DFT results

Cd2SeTe, sheet by DFT (PBEsol) -> formation energy per atom -0.25 eV/atom
TiZr2SiO8 [I-4] by SevenNet-0 (machine-learned potential) -> formation energy per atom -3.14 eV/atom
Ge1 Ni2 Zn1 [Fm-3m] by r2SCAN meta-GGA -> formation energy per atom -0.22 eV/atom
Gd2Ir3Pb5 [Cmc21] by PBE+U -> formation energy per atom -0.21 eV/atom
dibismuth triselenide, sheet by r2SCAN meta-GGA (remark: doubtful: it includes the strain energy of another functional's geometry) -> formation energy per atom -0.42 eV/atom
TiGeO4 [P21/c] by MACE-MPA-0 (machine-learned potential) -> formation energy per atom -2.46 eV/atom
C2 Ge1 Si3 [P3m1] by DFT-LDA -> formation energy per atom 0.12 eV/atom
O4 Ti1 W1 [Cmmm] by DFT (PBE) -> formation energy per atom -2.40 eV/atom
Pd1 Pt1 S2 [Pmm2] by DFT (PBE) -> formation energy per atom -0.40 eV/atom
Ba2BiNbO6 [P4/mmm] by DFT (PBEsol) (remark: doubtful: it includes the strain energy of another functional's geometry) -> formation energy per atom -2.43 eV/atom
BaAl2HfO6 [P4/mmm] by LAK (remark: doubtful: it includes the strain energy of another functional's geometry) -> formation energy per atom -3.15 eV/atom
N8 Si3 Zr3 [R3] by rev-vdW-DF2 (remark: doubtful: it includes the strain energy of another functional's geometry) -> formation energy per atom -1.27 eV/atom
hexagonal ReB2 [P63/mmc] by r2SCAN meta-GGA -> formation energy per atom -0.44 eV/atom
Mo1 Pt1 Se4 [P3m1] by DFT-LDA -> formation energy per atom -0.32 eV/atom
C1 Si1 Sn1 V1 [P3m1] by rev-vdW-DF2 -> formation energy per atom 0.73 eV/atom
MgCdSn2P4 [I-4] by DFT (PBEsol) -> formation energy per atom -0.19 eV/atom
Ge1 In1 Sc1 Se4 [I-4m2] by DFT (PBEsol) -> formation energy per atom -0.75 eV/atom
WNbAlN3 [P-62c] by PET-OMAD-S (machine-learned potential) -> formation energy per atom -0.85 eV/atom
Mn1 Pd1 Se2 Te2 [P2/m] by r2SCAN meta-GGA (remark: doubtful: it includes the strain energy of another functional's geometry) -> formation energy per atom -0.37 eV/atom
Ag1 Au1 Cl3 Cs2 I3 [Amm2], Amm2 configuration, 33% heteroatomic pairs by PET-OMat-S+D3(BJ) (machine-learned potential) -> formation energy per atom -1.14 eV/atom
Lu1 Te2 Tl1 [I4/mcm] by SevenNet-0 (machine-learned potential) -> formation energy per atom -0.85 eV/atom
Nb1 S4 Sn1 [P-6m2] by PET-OMat-S (machine-learned potential) (remark: doubtful: it includes the strain energy of another functional's geometry) -> formation energy per atom -0.51 eV/atom
Nb2 S5 [I4/mmm] by PET-OMAD-S (machine-learned potential) -> formation energy per atom -0.47 eV/atom
Nb4 P5 Ta1 [P-6m2] by DFT (PBEsol) -> formation energy per atom -1.08 eV/atom
S4 Si1 Sn1 [P2/m] by PET-OMAD-S+D3(BJ) (machine-learned potential) -> formation energy per atom -0.65 eV/atom
B3 N4 Sc1 [Imm2] by vdW-DF-C09 (remark: doubtful: it includes the strain energy of another functional's geometry) -> formation energy per atom -0.77 eV/atom
CdZnO2 [R-3m] by r2SCAN meta-GGA -> formation energy per atom -1.35 eV/atom
Al1 Bi1 N3 Sc1 [P3m1] by WC (remark: doubtful: it includes the strain energy of another functional's geometry) -> formation energy per atom -0.89 eV/atom
Ba3 Hf1 O9 Sn2 [P4/mmm] by DFT (PBE) -> formation energy per atom -2.58 eV/atom
hexagonal Ni2In by r2SCAN meta-GGA (remark: doubtful: it includes the strain energy of another functional's geometry) -> formation energy per atom -0.02 eV/atom
Mo1 S4 W1, sheet by PET-OMAD-S (machine-learned potential) -> formation energy per atom -0.94 eV/atom
AuGa3 [P63/mmc] by rVV10 (remark: doubtful: it includes the strain energy of another functional's geometry) -> formation energy per atom 0.01 eV/atom